Calculated properties

Q: What does r²SCAN+D3(BJ) give for Ta on the In site (6-fold site) in In<sub>3</sub>Se<sub>4</sub> (space group R-3m, no. 166) (16.7% Ta-doped)?
A: The cell length a is 3.877 angstrom, the c-axis lattice parameter is 39.58 angstrom, the mean distance between the dopant and its 6 nearest neighbours is 2.692 angstrom and the relative change in volume per atom is -2.617 %.

Task: estimate the GGA-PBEsol result for Al on the Pb site in lead disulfide (PbS<sub>2</sub>) (space group Pa-3, no. 205) (substitution level 1/16).
Answer: substitutional energy -0.49 eV

Task: estimate the r²SCAN result for ZnFe<sub>4</sub>W (space group F-43m, no. 216).
Answer: cell length a 6.692 angstrom

Q: What does HISS give for the Fe<sub>2</sub>Sb<sub>3</sub> (10-11) surface (space group R-3c, no. 167) (7.8 Å thick)?
A: The electronic density of states near the Fermi level (within about 0.2 eV) is 0.176 states/eV per atom, the near-E<sub>F</sub> spin polarization is 74.95 % and the maximum site-projected spin moment is 2.984 μ_B.

Task: estimate the r²SCAN result for a neutral O monovacancy (site 4 of 5) in BiLa<sub>2</sub>O<sub>5</sub> (space group C2, no. 5) (32-atom host supercell).
Answer: theoretical largest energy gap near the Fermi level 1.681 eV and theoretical gap between the highest occupied and lowest unoccupied levels 1.681 eV

Q: What does GGA-PBEsol give for the PdCoCaGe<sub>2</sub> (100) surface (space group I-4m2, no. 119) (6.1 Å thick)?
A: The specific surface energy is 1.33 J/m^2.

Q: What does TM give for SnPb<sub>5</sub>SSe<sub>5</sub> (space group P1, no. 1)?
A: The theoretical largest energy gap near the Fermi level is 0.274 eV and the theoretical gap between the highest occupied and lowest unoccupied levels is 0.274 eV.

Q: What does GAM give for Al<sub>8</sub>Ti (space group I4/mmm, no. 139)?
A: The electronic density of states near the Fermi level (within about 0.2 eV) is 0.573 states/eV per atom.